Simulation summary

Calculations on Mo(CO)6 adsorbed on a full inhibitor layer of HCOOH (bound by HCOOH + OH* → CHO2* + H2O; 4.1 per nm²), less one molecule per cell, on a-SiO₂ with an OH site density of 4.1 sites/nm² (10 Pa gas pressure, 1.45 nm² cell) with transition-state theory on r2SCAN+rVV10 (remark: not checked against measurements; one patch of a glass that a learned potential made; the slab has a lower form; with estimated vibrations) yield a log10 θ_eq of the intact molecule at 250 °C, neglecting reactions of -4.8. Calculations on solute Si atoms in NiAl (nickel monoaluminide) in Pm3̄m, No. 221 (chemical-potential range limited by precipitation of the pure elements or by vacancies forming spontaneously, without other compounds as competing phases) with PBEsol on r2SCAN geometries (remark: the same calculation in r2SCAN missed its lab check; this route is in doubt) yield an equilibrium E_a for Ni-vacancy-assisted diffusion from the ground-state site, Ni-rich of 6.16 eV, an activation energy for Al-vacancy-mediated diffusion at equilibrium under Ni-rich conditions, referenced to the most stable site of 2.71 eV, an activation energy for Ni-vacancy-mediated diffusion at equilibrium under Al-rich conditions, referenced to the most stable site of 2.80 eV and an equilibrium E_a for Al-vacancy-assisted diffusion from the ground-state site, Al-rich of 3.83 eV. Calculations on the gas-phase reaction Rh(EtCp)(cod) → Rh(cyclo[C(CH2)CHCHCHCH])(cod) + CH3 (cod: 1,5-cyclooctadiene) with ωB97M(2)//PBE0-D3(BJ) (remark: not checked against measurements) yield a 298 K enthalpy of reaction of 339.2 kJ mol⁻¹. Calculations on a silicon antisite on the hafnium site (Si(Hf)) in zircon-type hafnium silicate (charge -1, spin 1/2, about C1 symmetry, nucleus: O with 2 Si at 1.67 to 1.78 Å and 1 Hf at 2.22 Å, 1.78 Å from the atom with the most spin) with r2SCAN on HSE06 geometries yield a ¹⁷O NQCC of 4.16 MHz and a Voronoi atomic spin population ρ of 0.030 electrons. Calculations on molybdenum on a lattice site (Mo(C)) in C (carbon) in Fd3̄m, No. 227 (q = -1, S = 1/2, n_def = 1 × 10²⁰ cm⁻³, no scattering by free electrons or holes) with r2SCAN + T-matrix and Boltzmann transport (remark: this method missed its lab check on dopants that give free carriers; leaves out scattering by the defect's spin or reorientation; rough, as its electronic state depends on the k-points; the force constants are rough) yield an average phonon-defect scattering rate at 4 THz due to the mass difference only of 3.3 ns⁻¹, an average phonon-defect scattering rate at 6 THz due to the mass difference only of 40 ns⁻¹, an average phonon-defect scattering rate at 8 THz due to the mass difference only of 610 ns⁻¹, an average phonon-defect scattering rate at 12 THz due to the mass difference only of 140 ns⁻¹, an average phonon-defect scattering rate at 16 THz due to the mass difference only of 65 ns⁻¹ and an average phonon-defect scattering rate at 24 THz due to the mass difference only of 76 ns⁻¹. With HSE06 on r2SCAN geometries, we obtain for a Zn atom (bonded to 4 O; 2.61 Å from the defect) at an O vacancy (charge +2; the missing O was bonded to 2 Ga and 1 Zn; nearest metals Zn at 2.6 Å, Ga at 3.0 Å, Zn at 3.1 Å, Ga at 3.1 Å and In at 3.1 Å) in amorphous oxide with a metal composition of In:Ga:Zn = 1:1:4 (remark: such values missed their lab check; a learned potential made the glass; includes a lasting rearrangement of the glass) a ⁶⁷Zn quadrupole coupling constant (C_Q) of 23.1 MHz. With RPBE at r2SCAN's lattice, we obtain for the boron-vacancy pair (B(Si)–V(N)) in beta-silicon nitride (charge +2, Cs symmetry, local vibrational mode: the only one, mainly a stretch of N-B) (remark: may lie within the host's longitudinal optical band) a harmonic vibrational frequency of 1178 cm-1. With RPBE//rev-vdW-DF2, we obtain for an adlayer of atomic C on Ru(0001) (1.02 nm² cell) a mean energy of formation per adsorbate from CH₄(g) and H₂(g) at 13.8 per nm² of 2.79 eV and a mean energy of formation per adsorbate from CH₄(g) and H₂(g) at 15.7 per nm² of 3.03 eV. Calculations on a cobalt-on-indium substitution (Co(In)) in bixbyite indium oxide (charge 0, spin 2, on the In site with 6 O at a mean 2.18 Å, about S6 symmetry, nucleus: Co with 6 O at 2.06 to 2.08 Å, part of the defect and with the most spin) with DD-PBE0 on HSE06 geometries (remark: transition-metal guests' couplings missed their lab check; the orbital term is left out, and may be large) yield a ⁵⁹Co isotropic hyperfine parameter a of -172 MHz and an axial part (A_∥ − A_iso)/2 of the ⁵⁹Co hyperfine coupling of -45.1 MHz. Calculations on the tantalum-hydrogen pair (Ta(Hf)–Hᵢ) in ordered Hf₀.₅Zr₀.₅O₂ in Pc, No. 7 (polar orthorhombic phase, Hf and Zr in alternate (001) planes, charge -2, C1 symmetry, atom: the defect's H, with 1 Ta, 4 O, 1 Hf and 1 Zr as neighbours) with r2SCAN meta-GGA yield an Einstein frequency along the stiffest axis (all other atoms fixed) of 1839 cm-1, a second-highest vibrational wavenumber from the single-atom partial Hessian (all other atoms frozen) of 1325 cm-1 and an Einstein-oscillator wavenumber ν̃_E for one atom vibrating along its axis of smallest force constant in an otherwise rigid lattice of 819 cm-1. Calculations on an isolated pair of neutral Ne and S atoms (lowest electronic state found, relative to the separate atoms) with scalar-relativistic ωB97M-V (remark: not checked against measurements) yield an interaction energy at a separation of 2.4 Å of 0.268 eV, an interaction energy at a separation of 2.6 Å of 0.115 eV and an interaction energy at a separation of 2.8 Å of 0.044 eV. Calculations on a surface O atom (bonded to 3 Al; accepting an H bond from O; 2.9 Å below the adsorbate-free surface's top heavy atom) beside intact adsorbed AlHMe2 on Al₂O₃ (amorphous, 7.2 surface OH per nm²) (surface coverage 0.90 nm⁻²) with r2SCAN ΔSCF on r2SCAN+rVV10 geometries (remark: its lab check passed, but had no case like this; one small patch, and a learned potential made the glass; the surface is metastable, as it has a lower form; a bond of the surface opens) yield an O 1s core-electron binding energy (CEBE) from the adsorbate-free substrate's vacuum level on a scale anchored to one measured line of 535.90 eV, an O 1s CLS relative to the substrate component of -0.13 eV, an O 1s XPS shift due to initial-state effects, measured from the substrate's own peak of -0.20 eV and a screening component of the substrate-referenced oxygen 1s binding-energy shift of 0.07 eV. Calculations on the aqueous cleavage of the Si-N bond of Si(NH2)3-N(SiH3)2 (a cluster model of silicon nitride) by water (helped by NH4⁺) (3 added explicit waters, c(etchant) = 1 mol/L, along the associative path) with LC-ωPBE-D3(BJ)/SMD//B3LYP-D4 (remark: this method missed its lab check) yield a Gibbs energy of the seventh transition state relative to the separated reactants (Si-N breaks, 25 °C) of 17.4 kJ/mol and a free energy of the product complex with respect to the isolated reactants at 25 °C of -64.8 kJ mol⁻¹. With HSE06-D3(BJ)//r2SCAN+rVV10, we obtain for the reaction Hf(NMe2)4 → HfC8H24N4(H)* (in which the surface's O-H bond parts, with what it took from the surface in brackets; Hf(NMe2)4 = tetrakis(dimethylamido)hafnium) at a full inhibitor layer of pivalic acid (bound by tBuCOOH + OH* → C5H9O2* + H2O; 3.3 per nm²) on amorphous HfO2 with 6.7 OH per nm² (1.19 nm² cell) (remark: not checked against measurements; a product has no bond to the surface, and might desorb; one patch of a glass that a learned potential made) a ΔE_r for forming the adsorbed products from the non-interacting reactants of 0.61 eV. With RPBE//rev-vdW-DF2, we obtain for dissociation of adsorbed SiHI₃ into SiHI₂* and I* on Si-terminated CoSi₂(111) (remark: not checked against measurements) an energy change of the surface reaction, each species adsorbed on its own of -1.09 eV. Calculations on LuAuIn in P-62m (r2SCAN structure) with r2SCAN + Boltzmann transport with a constant relaxation time (remark: this method missed its lab check on Hall coefficients for a constant mean free path; so anisotropic that a polycrystal's value can lie far from the mean) yield an ordinary R_H (B ∥ a, B → 0, 295 K) of 3.05 ×10⁻¹⁰ m³/C, a R_H (ordinary, B → 0, B ∥ c, T = 295 K, negative if electron-like) of 77.0 ×10⁻¹⁰ m³/C and an ordinary Hall effect (OHE) coefficient averaged over orientations at 295 K (weak field, negative for electrons) of 27.7 ×10⁻¹⁰ m³/C. With DFT (PBEsol), we obtain for silicon-doped Hf₀.₅Zr₀.₅O₂ in the polar Pca2_1 phase, Si on 6.25% of cation sites ((111) film, -2% biaxial strain, Hf₁₅Zr₁₅Si₂O₆₄ SQS cell, homogeneous polarization switching with polar and spacer layers interchanged) (remark: not checked against measurements) a polarization reversal barrier of 14.2 meV per formula unit, a reaction energy of polarization switching, E_final − E_initial, without dopant rearrangement of -0.7 meV per formula unit and a switched charge density along c divided by two (P_s) of 42.5 μC/cm2. With rev-vdW-DF2, we obtain for an ordered monolayer of the carboxylic acid C7H5F9O2 (R-COOH → RCOO* + ½ H2, R = 1H,1H,2H,2H-perfluorohexyl) on clean copper (111) surface (molecules packed at 2.6 per nm², 1 to a cell) (remark: this kind of calculation missed its lab check; such tilts were far too large) a tilt angle of the tails relative to the surface normal of 57 deg. Calculations on LaAuSb2 in P4/nmm (r2SCAN structure) with LAK + Boltzmann transport with a constant mean free path (remark: the same calculation in r2SCAN missed its lab check; without dispersion, so weakly bound layers or chains may lie too far apart; the mean Hall coefficient's sign depends on the scattering that is assumed; so anisotropic that a polycrystal's value can lie far from the mean) yield an ordinary R_H (B ∥ a, B → 0, 295 K) of 2.88 ×10⁻¹⁰ m³/C, a R_H (ordinary, B → 0, B ∥ c, T = 295 K, negative if electron-like) of 3.69 ×10⁻¹⁰ m³/C and an ordinary Hall effect (OHE) coefficient averaged over orientations at 295 K (weak field, negative for electrons) of 3.15 ×10⁻¹⁰ m³/C. With r2SCAN meta-GGA, we obtain for Cl on O's site in amorphous In-Ga-Zn oxide (In:Ga:Zn = 1:3:6) (at an O site originally bonded to Ga at 1.84 Å, Zn at 1.99 Å, Zn at 2.01 Å, Zn at 2.07 Å) (remark: a learned potential made the glass; not checked against measurements; one site in one model) a reaction energy ΔE for V_O (charge 0) + ½Cl₂ → filled site (charge +1) with E_F at the conduction band minimum (negative if favourable) of -2.54 eV and a reaction energy ΔE for V_O (charge +2) + ½Cl₂ → filled site (charge +1) with E_F at the conduction band minimum (negative if favourable) of -2.25 eV. With r2SCAN meta-GGA, we obtain for polar orthorhombic (Pca21) HfO₂ with Ca on 6.25% of the cation sites and compensating vacancies on 3.12% of the O sites (zero stress, one Hf₃₀Ca₂O₆₂ SQS supercell, best unconstrained minimum-energy path found for switching 32 f.u.) (remark: not checked against measurements) a polarization reversal barrier of 31.5 meV per formula unit. With ωB97M-V//ωB97X-D3(BJ), we obtain for gaseous MoCl4(PMe3)⁻ (anion of: tetrachloro(trimethylphosphine)molybdenum) a ground-state 2S + 1 value of 4. With r2SCAN meta-GGA, we obtain for an O vacancy with added 2 H near the interface of amorphous SiO2 on amorphous InGaZnO4 (model 2) (1.2 Å into the amorphous InGaZnO4 from interface 1) (remark: one site in one model; one charge is only metastable; the passivant doesn't stay bonded at the defect; the defect moves or rebonds away from this site; includes a wider rearrangement of the stack; an unsure charge correction; the same calculation in HSE06 missed its lab check) a (+4/+3) charge transition level above the VBM of amorphous InGaZnO₄ of 4.01 eV. Calculations on palladium in an interstitial position (Pdᵢ) in 4H-silicon carbide (most stable configuration on the diffusion path) with HSE06 hybrid DFT (remark: a rival form or path lies close; not checked against measurements) yield an Ω_rel at q = 0 of 19.5 Å3.